- bare TiN(100) surface, Si2Cl6 adsorbed on a full inhibitor layer of aniline (bound by aniline → C6H6N* + ½ H2; 4.5 per nm²), less one molecule per cell,, 1.78 nm² cell, gas at 10 Pa: transition-state theory on optB88-vdW//r²SCAN+rVV10 (remark: not checked against measurements; it binds more strongly between the inhibitors; rates may be too high at low temperature; with estimated vibrations) log10 of the equilibrium site occupancy (fraction of sites) by the intact molecule at 400 °C, neglecting reactions -8.4
- bare Ru(0001), reaction C3H7O* + H2O → iPrOH + OH* at a full inhibitor layer of isopropanol (bound by iPrOH → C3H7O* + ½ H2; 3.8 per nm²), 1.57 nm² cell: optB88-vdW//r²SCAN+rVV10 (remark: r2SCAN+rVV10 missed its lab check on layers' densities and losses; a lower path may exist; a structure isn't fully relaxed) ΔE_TS (vs. separated reactants) 0.12 eV
- amorphous HfO2 with 6.7 OH per nm², reaction Si2H6 → SiH3* + SiH3*, 1.19 nm² cell: r²SCAN+rVV10 (remark: not checked against measurements; one patch of a glass that a learned potential made; other bonds change too) adsorbed-product state energy with respect to the isolated reactants -0.57 eV
- clean W(110), reaction [C5H7O2]* + Mo(C6H6)2 → [C5H7O2]Mo(C6H6)* + C6H6 at a full inhibitor layer of acetylacetone (enol) (bound by Hacac → C5H7O2* + ½ H2; 2.7 per nm²), 1.48 nm² cell, gas at 10 Pa: transition-state theory on rev-vdW-DF2//r²SCAN+rVV10 (remark: not checked against measurements; a structure isn't fully relaxed; from a constrained structure, not a true saddle; with estimated vibrations) log10 of the reaction probability at 250 °C -19.0
- clean Cu(111), reaction Ru(tmm)(CO)3 → Ru(tmm)(CO)2* + CO* (Ru(tmm)(CO)3 = tricarbonyl(trimethylenemethane)ruthenium) at a full inhibitor layer of iodoethane (bound by EtI → C2H5* + I*; 2.7 per nm²), 1.48 nm² cell, gas at 10 Pa: transition-state theory on rev-vdW-DF2//r²SCAN+rVV10 (remark: not checked against measurements; from a constrained structure, not a true saddle; with estimated vibrations) log10 of the surface reaction rate constant relative to the adsorbed state, k in s⁻¹, T = 250 °C -1.0, log10 of the reverse rate constant in s⁻¹ at 250 °C 4.1, log₁₀ of the forward reaction rate per surface site (s⁻¹) at 250 °C, back reaction ignored -12.1
- a-SiO2 (4.1 OH/nm²), tetrakis(dimethylamido)hafnium adsorbed on a full inhibitor layer of (dimethylamino)dimethyl(octyl)silane (bound by SiMe2(nOct)(NMe2) + H* → SiC10H23* + C2H7N; 2.8 per nm²), less one molecule per cell,, 1.45 nm² cell: transition-state theory on r²SCAN+rVV10 (remark: not checked against measurements; a better pose may have been missed; one patch of a glass that a learned potential made; the reference layer relaxed to a lower form; the slab has a lower form; with estimated vibrations) Arrhenius activation energy for molecular desorption (250 °C) 0.75 eV, log10 of the frequency factor for molecular desorption in s⁻¹ at 250 °C 19.1, log10[k_des,mol (s⁻¹)] at 150 °C 10.1, log10[k_des,mol (s⁻¹)] at 250 °C 11.8, log10[k_des,mol (s⁻¹)] at 350 °C 13.0
- a-Si3N4 with 4.3 NH2/nm² and 4.3 NH/nm², reaction [C2H5S2]* + Ru(tmm)(CO)3 → [C2H5S2]Ru(tmm)(CO)2* + CO (Ru(tmm)(CO)3 = tricarbonyl(trimethylenemethane)ruthenium) at a full inhibitor layer of 1,2-ethanedithiol (bound by ethanedithiol + NH2* → C2H5S2* + NH3; 3.4 per nm²), less one molecule per cell,, 1.16 nm² cell: HSE06-D3(BJ)//r²SCAN+rVV10 (remark: not checked against measurements; an unconfirmed saddle; its edge-sharing tetrahedra may be unusually reactive; one patch of a glass that a learned potential made; the reference layer relaxed to a lower form; the slab has a lower form) ΔE_TS (vs. separated reactants) 1.14 eV
- amorphous MoO3 with 4.1 × 10¹⁴ OH/cm² (model of Mo native oxide), inhibitor layer of bis(dimethylamino)dimethylsilane (bound by SiMe2(NMe2)2 + H* → SiC4H12N* + C2H7N), 1.46 nm² cell, 0.7 molecules per nm²: r²SCAN+rVV10 (remark: one patch of a glass that a learned potential made; this layer may not form) mean Si-O bond length to the surface 1.72 Å, mean q_B of the largest adsorbed fragment of each molecule 0.97 e, shift in the slab cell's dipole moment on inhibitor coverage, relative to the uninhibited surface (positive end towards vacuum counted as positive) 0.51 e Å